| compound | theory | remark | result |
|---|---|---|---|
| cubic TaN(100) grown on V3Sb(100) | r2SCAN+rVV10 | - | work of separation 2.99 J/m²; shortest distance across the interface 1.95 Å; junction contact potential -0.35 eV |
| SrBi2O4(100) grown on MgS(100) | r2SCAN+rVV10 | - | work of separation 0.33 J/m²; shortest distance across the interface 2.11 Å; potential step due to the interface dipole -1.21 eV |
| Ta2C(01-11) grown on KBiS2(10-14) | r2SCAN+rVV10 | this method failed a lab check: work of separation | work of separation 2.07 J/m² |
| Ag3Sn(001) grown on MgO(100) | r2SCAN+rVV10 | this method failed a lab check: work of separation | work of separation 0.58 J/m² |
| I-42d CuGaTe2(110) on F-43m InAs(110) | r2SCAN+rVV10 | - | work of separation 1.16 J/m²; minimum film–substrate interatomic distance 2.35 Å; interface dipole barrier 0.09 eV |
| C2/c Cu6Sn5(001) on Fd-3m SrPd2(100) | r2SCAN+rVV10 | - | work of separation 2.43 J/m²; shortest distance across the interface 2.46 Å; junction contact potential 0.69 eV |
| In4Se3(010) grown on AlInP2(001) [zincblende (100)] | r2SCAN+rVV10 | - | work of separation 0.42 J/m²; shortest distance across the interface 2.67 Å; potential step due to the interface dipole 0.01 eV |
| Ca(111)/In2O3(110) (bixbyite type) stack | r2SCAN+rVV10 | the interface didn't stay intact; this method failed its lab check | work of separation 3.28 J/m²; adhesion energy Wad (capped at twice the metal's surface energy) 1.12 J/m²; Young–Dupré contact angle 0 ° |
| Y3Ge5(001) grown on ThOSe(001) | r2SCAN+rVV10 | this method failed a lab check: work of separation | work of separation 0.82 J/m² |
| HgIn(11-20) grown on Mo(110) | r2SCAN+rVV10 | - | work of separation 2.73 J/m²; shortest distance across the interface 2.86 Å; junction contact potential -0.56 eV |
| Ca(111) on Li2SiO3(100) (lithium metasilicate structure) | r2SCAN+rVV10 | this method failed its lab check | work of separation 0.56 J/m²; adhesion energy Wad (capped at twice the metal's surface energy) 0.56 J/m²; Young–Dupré contact angle 91 ° |
| WSi2(110) grown on ZnTiO3(0001) | r2SCAN+rVV10 | this method failed a lab check: work of separation | work of separation 1.02 J/m² |
| AgInS2(101) grown on AgInSe2(101) | r2SCAN+rVV10 | - | work of separation 0.99 J/m²; minimum film–substrate interatomic distance 2.51 Å; interface dipole barrier 0.25 eV |
| Imma MgB7(011) on I41/amd YPO4(100) | r2SCAN+rVV10 | - | work of separation 1.20 J/m²; shortest distance across the interface 1.56 Å; potential step due to the interface dipole 0.88 eV |
| Pa-3 PdSb2(100) on P213 CoSi(100) | r2SCAN+rVV10 | - | work of separation 1.89 J/m²; shortest distance across the interface 2.38 Å; junction contact potential 0.27 eV |
| Hf5Si3(10-10) grown on VB(010) | r2SCAN+rVV10 | - | work of separation 4.79 J/m²; shortest distance across the interface 2.55 Å; junction contact potential 0.08 eV |
| Cu2CdGeTe4(001) grown on K2O(110) | r2SCAN+rVV10 | - | work of separation 0.93 J/m²; shortest distance across the interface 1.81 Å; potential step due to the interface dipole 2.66 eV |
| TaRu(101) grown on YPt2(110) | r2SCAN+rVV10 | - | work of separation 3.84 J/m²; shortest distance across the interface 2.47 Å; junction contact potential 0.19 eV |
| Fm-3m Pd(111) on I4/mcm Mo5Si3(110) | r2SCAN+rVV10 | - | work of separation 4.68 J/m²; shortest distance across the interface 2.45 Å; junction contact potential 0.74 eV |
| Pm-3m ThTe(100) on F-43m LiAlSi(110) | r2SCAN+rVV10 | this method failed a lab check: work of separation | work of separation 2.35 J/m² |
| Sr4As2O(001) grown on IrF3(10-11) | r2SCAN+rVV10 | - | work of separation 2.93 J/m²; shortest distance across the interface 2.18 Å; potential step due to the interface dipole -2.58 eV |
| Ti2AlC(0001) grown on TiAlN2(001) [rock salt (100)] | r2SCAN+rVV10 | - | work of separation 2.79 J/m²; shortest distance across the interface 2.12 Å; junction contact potential 3.11 eV |
| Fe3Al(110) grown on GdScO3(001) | r2SCAN+rVV10 | this method failed a lab check: work of separation | work of separation 1.69 J/m² |
| BeS(110) grown on ScNiBi(110) | r2SCAN+rVV10 | - | work of separation 0.72 J/m²; shortest distance across the interface 2.22 Å; potential step due to the interface dipole 0.84 eV |